PET-MAD-S 1.6+D3(BJ) (machine-learned potential) predicts that tetragonal lanthanum aluminum oxide (LaAlO3) in I4/mcm ((001) in-plane biaxial strain of +3%) has an energy relative to the unstrained cell of 21.06 meV/atom and a mean in-plane stress, positive in tension of 9.883 GPa.

PET-OMAD-S (machine-learned potential) predicts that orthorhombic tantalum vanadium tungsten nitride (Ta3VW2N6) in Pmm2 ((001) in-plane biaxial strain of -1.5%) has an energy relative to the unstrained cell of 10.15 meV/atom and a mean in-plane stress, positive in tension of -11.03 GPa.

PBE+D3(BJ) predicts that InGaSeTe in R3m (+1.5% biaxial strain in the (0001) plane, other dimensions held) has an energy relative to the unstrained cell of 3.041 meV/atom and a mean in-plane stress, positive in tension of 1.140 GPa.

MACE-MPA-0 (machine-learned potential) gives hexagonal tantalum chromium nitride (TaCr5N6) in P-6m2 ((0001)-plane biaxial strain: +3%, cell clamped out of plane) an energy relative to the unstrained cell of 24.40 meV/atom and a mean in-plane stress, positive in tension of 14.19 GPa.

MACE-MPA-0 (machine-learned potential) predicts that triclinic lutetium silver vanadium oxide (LuAgV4O12) in P-1 ((001) in-plane biaxial strain of -1%) has an energy relative to the unstrained cell of 0.963 meV/atom and a mean in-plane stress, positive in tension of -0.979 GPa.

rigid-ion Morse (force field) predicts that Ruddlesden-Popper O4Sr2Zr (uniaxial strain ε = -0.8% along [001]) has an energy relative to the unstrained cell of 0.625 meV/atom and a uniaxial stress, positive in tension of -1.596 GPa.

r²SCAN gives trigonal tin silicide (SnSi3) in P3m1 ((0001) in-plane biaxial strain of -0.8%) an energy relative to the unstrained cell of 1.763 meV/atom and a mean in-plane stress, positive in tension of -1.517 GPa.

SevenNet-0 (machine-learned potential) predicts that monoclinic La4O4SSe in P2/m ((001) in-plane biaxial strain of +1.2%) has an energy relative to the unstrained cell of 2.590 meV/atom and a mean in-plane stress, positive in tension of 1.663 GPa.